At the AM05 level, Hf4BNO2 (P2/m) (remark: doubtful: it includes the strain energy of another functional's geometry) shows an E_mix (ref. Hf₂BO and Hf₂NO, both R-3m) of -48.68 meV per atom.
According to AM05, Hf₈B₃NO₄ (R-3m, rhombohedral) (remark: doubtful: it includes the strain energy of another functional's geometry) has an E_mix (ref. Hf₂BO and Hf₂NO, both R-3m) of -34.09 meV per atom.